Simulation summary

Mo2 S3 Te5 W2 [Pm, No. 6] (+1.5% uniaxial strain along [100]) was studied in HSE06@PBE, where its computed smallest direct gap equals 1.288 eV.

Within LDA, rutile SnO2 [P42/mnm, No. 136] (+1% biaxial strain in the (001) plane) is found to have a hole mass (harmonic mean over directions) of 1.440 m_e, an energy relative to the unstrained cell of 2.103 meV/atom and a mean in-plane stress, positive in tension of 2.715 GPa.

Measurements on unstrained Cd1 Li2 S4 Sn1 (orthorhombic, Pmn21) find a band gap of 3.26 eV. Cd1 Li2 S4 Sn1 [Pmn21, No. 31] (-1.5% biaxial strain in the (010) plane) was studied in HSE06@PBE, where its computed band gap equals 3.0 eV.

Al1 Ga2 N3 [Cm, No. 8] (+0.75% biaxial strain in the (001) plane) was studied in PBEsol, where its longest distance from Ga to its first shell of neighbours equals 1.973 Å and its strain normal to the (001) plane equals -0.569 %.

Within r2SCAN, CoS2 [Pa-3] (no spin) (remark: doubtful: it includes the strain energy of another functional's geometry) is found to have an energy relative to the ferromagnetic start of 224.2 meV per Co atom.

Within r2SCAN, InGa3N2AsP [Cm] is found to have an energy of formation of -0.3 eV/atom.

Within r2SCAN+rVV10, Ge4 S1 Se2 Te1 [Pm, No. 6] (-1.5% uniaxial strain along [100]) is found to have a computed smallest direct gap of 0.932 eV.

Within PET-MAD-S 1.6 (machine-learned potential), Hf3 N2 O3 [Cmcm, No. 63] (-1.5% uniaxial strain along [100]) is found to have an energy relative to the unstrained cell of 2.287 meV/atom and a uniaxial stress, positive in tension of -3.383 GPa.